[r²SCAN] NiZnSb [F-43m], (111) surface, ending in Zn over Ni and, on the other side, ending in Sb over Ni: average surface energy of the two slab faces = 0.97 J m-2, azimuthally averaged mean surface stress (tensile > 0) = -0.3 N/m
[r2SCAN+rVV10] Na3Sr3GaP4 [P6_3mc], (10-11)-oriented surface, Na termination above Na and Sr and, on the other side, P termination above Na2Sr3P, P and P: average surface energy of the two slab faces = 0.86 J m-2, azimuthally averaged mean surface stress (tensile > 0) = 0.3 N/m
[r²SCAN] Ta2As [Pnnm], (100) surface, ending in TaAs over Ta and, on the other side, ending in 2 As over TaAs: average surface energy of the two slab faces = 1.70 J m-2, azimuthally averaged mean surface stress (tensile > 0) = 2.2 N/m
[r²SCAN] CuSnSbS4 [Imma], (110) surface, ending in SnSbS4 over Cu and, on the other side, ending in Cu over SnSbS4: average surface energy of the two slab faces = 0.30 J m-2, azimuthally averaged mean surface stress (tensile > 0) = 0.0 N/m
[r2SCAN+U] BaAgNiF6 [C2], (010)-oriented surface, a half-occupied layer of BaF2 termination above Ag and, on the other side, a half-occupied layer of BaF2 termination above NiF2: average surface energy of the two slab faces = 0.46 J m-2, azimuthally averaged mean surface stress (tensile > 0) = 0.1 N/m
[r²SCAN] half-Heusler TiFeSb, (111)-oriented surface, Sb termination above Fe and, on the other side, Ti termination above Fe: average surface energy of the two slab faces = 1.65 J m-2, azimuthally averaged mean surface stress (tensile > 0) = -0.1 N/m
[r²SCAN] TiNiGa [P-62m], (11-20)-oriented surface, 2 Ti termination above Ga and, on the other side, Ti termination above 3 Ni: average surface energy of the two slab faces = 2.31 J m-2, azimuthally averaged mean surface stress (tensile > 0) = 0.9 N/m
[r²SCAN] Zr3TiZn8 [R3m], (0001)-oriented surface, Zr termination above Zn and, on the other side, 3 Zn termination above Zr, Zn and Ti: average surface energy of the two slab faces = 1.70 J m-2, azimuthally averaged mean surface stress (tensile > 0) = 1.6 N/m
[r²SCAN] Na14LiBa14N6 [Fm-3m], (100)-oriented surface, 4 Na termination above Ba and, on the other side, N termination above 4 Ba: average surface energy of the two slab faces = 0.26 J m-2, azimuthally averaged mean surface stress (tensile > 0) = 0.2 N/m
[r2SCAN+rVV10] Cu2Al2Te3S [C2], (11-1) surface, ending in CuAlTeS over Al and, on the other side, ending in Cu over Te: average surface energy of the two slab faces = 0.54 J m-2, offset of the empty surface band minimum below the bulk CBM = 0.41 eV, azimuthally averaged mean surface stress (tensile > 0) = 0.3 N/m
[r²SCAN] Ti3AlN [Pm-3m], (100)-oriented surface, Ti2N termination above TiAl and, on the other side, TiAl termination above Ti2N: average surface energy of the two slab faces = 1.80 J m-2, azimuthally averaged mean surface stress (tensile > 0) = 2.7 N/m
[r²SCAN] Y10Ga3Sb3 [P-62m], (10-11) surface, ending in Y over Y and Ga and, on the other side, ending in YSb over YGa: average surface energy of the two slab faces = 1.15 J m-2, azimuthally averaged mean surface stress (tensile > 0) = 1.1 N/m